First-principles data

A Ni substitutional on Co in cubic GaCoFeHf (F$\bar{4}$3m, cubic) (1 of 8 replaced) was studied in r2SCAN+rVV10+SOC, where its DOS near E$_{F}$ (about ±0.4 eV) equals 0.452 states/eV per atom.

Within TASK, a neutral Sn vacancy defect (9-fold site) in tetragonal Sn$_{3}$PdSr (I4mm, tetragonal) (25-atom supercell) is found to have a DOS near E$_{F}$ (about ±0.4 eV) of 0.321 states/eV per atom.

Mg2RhBiO6 (R3) was studied in PBEsol, where its DOS near E$_{F}$ (about ±0.4 eV) equals 0.360 states/eV per atom.

Within r2SCAN, a neutral Ru vacancy (site 3 of 3) in Zr4Ru5Ga (P4/mmm) (40-atom cell) is found to have a DOS near E$_{F}$ (about ±0.4 eV) of 0.274 states/eV per atom.

tetragonal Pd$_{8}$Ti (I4/mmm, tetragonal) was studied in PBEsol, where its DOS near E$_{F}$ (about ±0.4 eV) equals 0.901 states/eV per atom.

FeMo3B4 (Pm) was studied in PBEsol, where its DOS near E$_{F}$ (about ±0.4 eV) equals 0.633 states/eV per atom, its DOS spin polarization near E$_{F}$ equals -9.78 % and its largest on-site spin moment equals 1.391 μB.

A neutral Sc-on-Rh antisite defect in cubic Rh$_{6}$Sc$_{2}$B (Fm$\bar{3}$m, cubic) (36-atom supercell) was studied in HSE06, where its DOS near E$_{F}$ (about ±0.4 eV) equals 0.490 states/eV per atom.

Within r2SCAN, Zr substituting for Cr in C15 NbCr2 (Fd-3m) (1 in 16) is found to have a DOS near E$_{F}$ (about ±0.4 eV) of 0.914 states/eV per atom.

Li substituting for Cr (12-fold site) in Cr23C6 (Fm-3m) (1 in 23) was studied in PBEsol, where its DOS near E$_{F}$ (about ±0.4 eV) equals 0.795 states/eV per atom.

Au substituting for Rh in RhPt5In2 (Pbam) (1 in 4) was studied in HSE06, where its DOS near E$_{F}$ (about ±0.4 eV) equals 0.557 states/eV per atom.

A Pt substitutional on Pd in cubic Pd$_{2}$P (Fm$\bar{3}$m, cubic) (1 of 16 replaced) was studied in r2SCAN, where its DOS near E$_{F}$ (about ±0.4 eV) equals 0.636 states/eV per atom.

Within PBEsol, a neutral Sc vacancy defect (next to 6 Hf and 6 Sc) in trigonal Hf$_{2}$Sc$_{7}$ (P$\bar{3}$1m, trigonal) (27-atom supercell) is found to have a DOS near E$_{F}$ (about ±0.4 eV) of 1.552 states/eV per atom.

cubic Ir$_{6}$Ti$_{2}$B (Fm$\bar{3}$m, cubic) was studied in HSE06, where its DOS near E$_{F}$ (about ±0.4 eV) equals 0.280 states/eV per atom.

Mg4Ce2PtCu (Pm) was studied in PBEsol (remark: doubtful: the average over energy may be far from the value at the Fermi level itself, and can even change the other way), where its DOS near E$_{F}$ (about ±0.4 eV) equals 2.568 states/eV per atom and its DOS spin polarization near E$_{F}$ equals 52.99 %.

Within HISS, a neutral Se vacancy (site 3 of 6) in TaW3S2Se6 (Pm) (24-atom cell) (remark: doubtful: the average over energy may be far from the value at the Fermi level itself, and can even change the other way) is found to have a DOS near E$_{F}$ (about ±0.4 eV) of 0.068 states/eV per atom.

An Au substitutional on Ni in hexagonal Al$_{3}$Ni$_{2}$Sc (P6$_{3}$/mmc, hexagonal) (1 of 16 replaced) was studied in AM05, where its DOS near E$_{F}$ (about ±0.4 eV) equals 0.441 states/eV per atom.

Chevrel phase Mo$_{6}$PuSe$_{8}$ was studied in PBEsol, where its DOS near E$_{F}$ (about ±0.4 eV) equals 0.723 states/eV per atom, its DOS spin polarization near E$_{F}$ equals 54.70 % and its largest on-site spin moment equals 4.857 μB.

A neutral B interstitial in WB4 (P63/mmc) (40-atom cell) was studied in BEEF-vdW, where its DOS near E$_{F}$ (about ±0.4 eV) equals 0.142 states/eV per atom.

A neutral Hf-on-Ti antisite defect (site 2 of 2) in triclinic Ti$_{2}$HfN$_{3}$ (P$\bar{1}$, triclinic) (24-atom supercell) was studied in PBEsol, where its DOS near E$_{F}$ (about ±0.4 eV) equals 0.394 states/eV per atom.

Within r2SCAN+rVV10, cubic Ag$_{3}$Pt (Pm$\bar{3}$m, cubic) is found to have a DOS near E$_{F}$ (about ±0.4 eV) of 0.295 states/eV per atom.

tetragonal Sn$_{3}$PtBa (I4mm, tetragonal) was studied in HSEsol, where its DOS near E$_{F}$ (about ±0.4 eV) equals 0.296 states/eV per atom.

A neutral Mo vacancy (site 2 of 5) in WMo11 (Immm) (24-atom cell) was studied in mBEEF, where its DOS near E$_{F}$ (about ±0.4 eV) equals 0.651 states/eV per atom.

Within revTPSS, a P substitutional on S (3-fold site) in rhombohedral Cr$_{6}$LaS$_{8}$ (R$\bar{3}$, rhombohedral) (1 of 16 replaced) is found to have a DOS near E$_{F}$ (about ±0.4 eV) of 0.414 states/eV per atom.

tetragonal NiPtSi (P4/nmm, tetragonal) was studied in r2SCAN+SOC, where its DOS near E$_{F}$ (about ±0.4 eV) equals 0.165 states/eV per atom.